{"compound": "TaWC2", "space_group": "C2/m, #12", "method": "DFT-PBEsol", "volume [Å³ per atom]": 10.6}
{"compound": "La2FeAlO6", "space_group": "C2/m, #12", "method": "DFT-PBE", "volume [Å³ per atom]": 11.9}
{"compound": "B2 AuY", "method": "DFT-PBE", "remark": "without LO-TO splitting", "highest zone-center phonon [cm⁻¹]": 97}
{"compound": "CrB-type calcium monosilicide", "method": "DFT-PBE", "density of states within about 0.2 eV of the Fermi level [states/eV per atom]": 0.453, "mean Fermi velocity [10⁵ m/s]": 3.740}
{"compound": "Si3CO8", "space_group": "C2", "system": "-1.5% biaxial strain in the (001) plane", "method": "DFT-PBEsol", "lattice constant a [Å]": 6.470, "lattice constant b [Å]": 6.462, "lattice constant c [Å]": 6.538, "density [g/cm³]": 2.725, "mean distance to the nearest neighbour [Å]": 1.521, "shortest distance from O to its first shell of neighbours [Å]": 1.384}
{"compound": "NaBaZrBiO6", "space_group": "F-43m, #216", "system": "-1.2% biaxial strain in the (001) plane", "method": "DFT-PBE", "density [g/cm³]": 6.378, "mean distance to the nearest neighbour [Å]": 2.244, "shortest distance from Ba to its first shell of neighbours [Å]": 2.930, "longest distance from Ba to its first shell of neighbours [Å]": 2.957, "strain normal to the (001) plane [%]": 0.578}
{"compound": "AgLuS2", "space_group": "R-3m, #166", "method": "DFT-PBEsol", "lowest optical phonon at the zone centre (negative if imaginary) [cm⁻¹]": 41.87, "mean electronic relative permittivity": 8.418, "long-wavelength refractive index (mean over directions)": 2.901, "birefringence (extraordinary less ordinary index)": -0.172}
{"compound": "HgMg5Te6", "space_group": "Cm, #8", "method": "DFT-r2SCAN", "formation energy [eV per atom]": -0.91}
{"compound": "Hg2PCl", "space_group": "R3m, #160", "method": "DFT-PBE", "volume [Å³ per atom]": 30.2}
{"compound": "TaNbS5", "space_group": "Pm", "method": "DFT (LDA)", "density of states within about 0.2 eV of the Fermi level [states/eV per atom]": 0.574}
{"compound": "CoVSi2", "space_group": "Pmmm, #47", "method": "PET-OMat-S (machine-learned potential)", "shear modulus (Hill average) [GPa]": 37.17, "Young's modulus (Hill average) [GPa]": 104.4}
{"compound": "MgAl2O4", "space_group": "R3m", "system": "-1% biaxial strain in the (0001) plane", "method": "DFT-PBE", "hole mass (harmonic mean over directions) [m_e]": 1.655, "energy relative to the unstrained cell [meV/atom]": 2.787, "mean in-plane stress, positive in tension [GPa]": -4.362}